DFT results

Q: What does HSE06-D3//r²SCAN+rVV10 give for NF<sub>3</sub> adsorbed on silicon (100)-(2×1) terminated with one H per dimer atom (associative (non-dissociative) adsorption at 0.85 nm⁻²) (remark: not checked against measurements; at best metastable, as a reacted form is lower in r2SCAN+rVV10)?
A: The ΔE<sub>ads</sub> (negative means binding) is -0.11 eV.

Q: What does ωB97M-V//r²SCAN+rVV10 give for CrCp2 adsorbed on α-cristobalite SiO2(101) with 4.9 single silanols per nm² (associative (non-dissociative) adsorption at 0.61 nm⁻²) (remark: the same calculation in r2SCAN+rVV10 missed its lab check)?
A: The ΔE<sub>ads</sub> (negative means binding) is -0.78 eV.

Q: What does rev-vdW-DF2 give for the Cl adatom on Si-terminated TiSi(210) (lattice parameters b < c < a) (remark: this method missed its lab check)?
A: The binding energy to the surface (negative if bound) is -3.74 eV and the E<sub>form</sub> using HCl gas and H<sub>2</sub> gas as references is -1.46 eV.

Q: What does RPA+rSE@PBEsol//r²SCAN+rVV10 give for SiMe3Cl adsorbed on hydroxylated α-Al2O3(0001), with 15.3 bridging OH per nm² (associative (non-dissociative) adsorption at 0.73 nm⁻²) (remark: not checked against measurements)?
A: The ΔE<sub>ads</sub> (negative means binding) is -0.47 eV.

Task: estimate the vdW-DF2 result for HfCl<sub>4</sub> on an initially clean (010) face of NiSi, orthorhombic Pnma cell, shortest axis b (associative (non-dissociative) adsorption at 0.89 nm⁻²) (remark: not checked against measurements; the thin slab distorts; the surface is metastable, as it has a lower form).
Answer: ΔE<sub>ads</sub> (negative means binding) -0.49 eV

Task: estimate the rev-vdW-DF2 result for Cl* on clean Ru(10-10) (areal density of adsorbates: 1.09 nm⁻²) (remark: the same calculation in r2SCAN+rVV10 missed its lab check).
Answer: ΔE<sub>ads</sub> (negative means binding) -4.04 eV and adsorption energy using one-half the total energy of free Cl<sub>2</sub> as the zero -2.63 eV

Q: What does RPA@PBEsol//r²SCAN+rVV10 give for SiMe3(NMe2) adsorbed on Si0.5Ge0.5(100)-(2×1), with one H on each dimer atom (associative (non-dissociative) adsorption at 0.82 nm⁻²) (remark: not checked against measurements; one random arrangement of the alloy)?
A: The ΔE<sub>ads</sub> (negative means binding) is -0.33 eV.

Q: What does ωB97M-V//r²SCAN+rVV10 give for atomic H adsorbed on GaAs(100)-(2×2), ending in As-S pairs (areal density of adsorbates: 0.78 nm⁻²) (remark: not checked against measurements; a bond of the surface opens)?
A: The ΔE<sub>ads</sub> (negative means binding) is -2.01 eV and the adsorption energy using one-half the total energy of free H<sub>2</sub> as the zero is 0.34 eV.

Q: What does r²SCAN+rVV10 give for acetic acid adsorbed on bare Ta(110) (coverage 0.81 per nm², intact) (remark: this method missed its lab check; at best metastable, as a reacted form is lower in r2SCAN+rVV10)?
A: The ΔE<sub>ads</sub> (negative means binding) is -2.77 eV.

Task: estimate the rev-vdW-DF2 result for BI<sub>3</sub> on the (110) surface of molybdenum precovered with 23.2 boron atoms per nm² (supercell area of 1.12 nm²) (remark: this method missed its lab check on clean surfaces; an adsorbed state may be short-lived).
Answer: binding energy to the surface (negative if bound) -1.74 eV

Task: estimate the rev-vdW-DF2 result for acetylacetone in its enol form on bare Al(111) (associative (non-dissociative) adsorption at 0.91 nm⁻²) (remark: the same calculation in r2SCAN+rVV10 missed its lab check).
Answer: ΔE<sub>ads</sub> (negative means binding) -1.14 eV

Task: estimate the rev-vdW-DF2 result for HNMe2 adsorbed on bare TiN(100) (associative (non-dissociative) adsorption at 0.86 nm⁻²) (remark: the same calculation in r2SCAN+rVV10 missed its lab check).
Answer: ΔE<sub>ads</sub> (negative means binding) -1.03 eV

Q: What does rev-vdW-DF2//r²SCAN+rVV10 give for N<sub>2</sub> on clean monoclinic ZrO<sub>2</sub>(-111) (associative (non-dissociative) adsorption at 0.75 nm⁻²)?
A: The ΔE<sub>ads</sub> (negative means binding) is -0.30 eV.

Task: estimate the RPA+rSE@PBEsol//r²SCAN+rVV10 result for the CH<sub>4</sub>/anatase TiO<sub>2</sub>(101) adsorption system with a bare substrate (associative (non-dissociative) adsorption at 0.86 nm⁻²) (remark: this method missed its lab check).
Answer: ΔE<sub>ads</sub> (negative means binding) -0.27 eV

Task: estimate the rev-vdW-DF2//r²SCAN+rVV10 result for XeF<sub>2</sub> adsorbed on germanium (100)-(2×1) terminated with one Cl per dimer atom (associative (non-dissociative) adsorption at 0.78 nm⁻²) (remark: not checked against measurements; at best metastable, as a reacted form is lower in r2SCAN+rVV10).
Answer: ΔE<sub>ads</sub> (negative means binding) -0.38 eV

Task: estimate the RPBE-D3//r²SCAN+rVV10 result for NH<sub>3</sub>/fluorinated rutile-SnO<sub>2</sub>(110) (F_t 4.7 nm⁻², F_br 4.7 nm⁻²) (associative (non-dissociative) adsorption at 0.78 nm⁻²) (remark: not checked against measurements; depends on the slab's thickness).
Answer: ΔE<sub>ads</sub> (negative means binding) -0.89 eV

Q: What does RPBE-D3//r²SCAN+rVV10 give for BF<sub>3</sub> on clean monoclinic HfO<sub>2</sub>(-111) (associative (non-dissociative) adsorption at 0.76 nm⁻²) (remark: not checked against measurements)?
A: The ΔE<sub>ads</sub> (negative means binding) is -1.76 eV.

Q: What does ωB97M-V//r²SCAN+rVV10 give for SiH4 adsorbed on bare GaSb(110) (coverage 0.63 per nm², intact) (remark: the same calculation in r2SCAN+rVV10 missed its lab check)?
A: The ΔE<sub>ads</sub> (negative means binding) is -0.38 eV.

Q: What does r²SCAN+rVV10 give for HfCl<sub>4</sub> adsorbed on the clean Cu(110) surface (associative (non-dissociative) adsorption at 0.93 nm⁻²) (remark: this method missed its lab check)?
A: The ΔE<sub>ads</sub> (negative means binding) is -2.57 eV.

Task: estimate the RPBE//rev-vdW-DF2 result for cod adsorbed on Rh(111) (cod: 1,5-cyclooctadiene) (remark: the same calculation in rev-vdW-DF2 missed its lab check).
Answer: binding energy to the surface (negative if bound) 0.06 eV and E<sub>form</sub> using CH<sub>4</sub> gas and H<sub>2</sub> gas as references 9.35 eV

Q: What does RPBE//rev-vdW-DF2 give for Cl(ads) on NiAl(110) with Al/Ni termination and 10.7 O(ads) per nm² already present (supercell area of 0.94 nm²) (remark: the same calculation in rev-vdW-DF2 missed its lab check on clean surfaces; the surface itself rearranges)?
A: The binding energy to the surface (negative if bound) is -2.58 eV and the change in E<sub>ads</sub> with respect to the pristine surface (positive = less strongly bound) is 0.20 eV.

Task: estimate the ωB97M-V//r²SCAN+rVV10 result for W(CO)<sub>6</sub> on suspended monolayer hexagonal BN (associative (non-dissociative) adsorption at 0.74 nm⁻²) (remark: not checked against measurements).
Answer: ΔE<sub>ads</sub> (negative means binding) -0.44 eV

Q: What does optB88-vdW//rev-vdW-DF2 give for SiCl2I2 adsorbed on Si-terminated ZrSi2(021) (axes c < a < b) (remark: the same calculation in rev-vdW-DF2 missed its lab check)?
A: The binding energy to the surface (negative if bound) is -0.79 eV and the ΔE<sub>f</sub> [HCl(g)/SiH<sub>4</sub>(g)/HI(g)/H<sub>2</sub>(g) reference] is -3.74 eV.

Task: estimate the HSE06-D3//r²SCAN+rVV10 result for SiCl4 adsorbed on GaN(0001), with H on three in four of the top Ga atoms (associative (non-dissociative) adsorption at 0.95 nm⁻²) (remark: not checked against measurements; the slab has an unscreened polarization field; at best metastable, as a reacted form is lower in r2SCAN+rVV10; a bond of the surface opens).
Answer: ΔE<sub>ads</sub> (negative means binding) -0.91 eV

Task: estimate the RPBE-D3//r²SCAN+rVV10 result for atomic O adsorbed on InP(100)-(2×2), ending in P dimers with one H each (areal density of adsorbates: 0.72 nm⁻²) (remark: not checked against measurements; a bond of the surface opens).
Answer: ΔE<sub>ads</sub> (negative means binding) -5.14 eV and adsorption energy using one-half the total energy of free O<sub>2</sub> as the zero -2.24 eV

Q: What does RPBE-D3//r²SCAN+rVV10 give for Ti(OiPr)4 adsorbed on amorphous Si3N4 with 4.3 NH2 and 4.3 NH per nm² (coverage 0.43 per nm², intact) (remark: not checked against measurements; partly dissociated, with a bond stretched by over 18%; one small patch, and a learned potential made the glass; the surface is metastable, as it has a lower form; a bond of the surface opens)?
A: The ΔE<sub>ads</sub> (negative means binding) is -1.44 eV.

Task: estimate the r²SCAN+rVV10 result for Sn(NMe2)4 adsorbed on bare C54-TiSi2(001) (coverage 0.64 per nm², intact) (remark: not checked against measurements; partly dissociated, with a bond stretched by over 18%; the thin slab distorts; the surface is metastable, as it has a lower form; at best metastable, as a reacted form is lower in r2SCAN+rVV10).
Answer: ΔE<sub>ads</sub> (negative means binding) -3.55 eV

Task: estimate the rev-vdW-DF2 result for SiMe3(NEt2) adsorbed on Co(0001), with a full layer of H in fcc hollows (associative (non-dissociative) adsorption at 1.19 nm⁻²) (remark: not checked against measurements).
Answer: ΔE<sub>ads</sub> (negative means binding) -0.63 eV

Q: What does ωB97M-V//r²SCAN+rVV10 give for phenol adsorbed on a free monolayer of MoS2 (associative (non-dissociative) adsorption at 0.72 nm⁻²) (remark: not checked against measurements)?
A: The ΔE<sub>ads</sub> (negative means binding) is -0.70 eV.

Q: What does vdW-DF2 give for SiMe4 adsorbed on Ir(111), with a quarter layer of O in fcc hollows (2×2) (associative (non-dissociative) adsorption at 0.98 nm⁻²) (remark: not checked against measurements)?
A: The ΔE<sub>ads</sub> (negative means binding) is -0.46 eV.

Task: estimate the vdW-DF2 result for OH on W(110) bearing a (2×1) half layer of O at threefold sites (associative (non-dissociative) adsorption at 0.88 nm⁻²) (remark: not checked against measurements).
Answer: ΔE<sub>ads</sub> (negative means binding) -3.75 eV

Task: estimate the r²SCAN+rVV10//rev-vdW-DF2 result for CH<sub>3</sub>C(O)NCH<sub>2</sub> adsorbed on the Ni (111) facet (remark: the same calculation in rev-vdW-DF2 missed its lab check).
Answer: binding energy to the surface (negative if bound) -2.64 eV and ΔE<sub>f</sub> [CH<sub>4</sub>(g)/NH<sub>3</sub>(g)/H<sub>2</sub>O(g)/H<sub>2</sub>(g) reference] 2.94 eV